First-principles data

polar Pca2₁ phase of Hf0.5Zr0.5O2 with 3.12 cat.% Zn and compensating vacancies on 1.56% of O sites, (111) film, +2% biaxial strain, one Zr16Hf15ZnO63 SQS
functional: r2SCAN+rVV10
average Bader charge of Zn: 1.36 e
average Bader charge of Hf: 2.73 e
average Bader charge of Zr: 2.69 e
average Bader charge of O: -1.35 e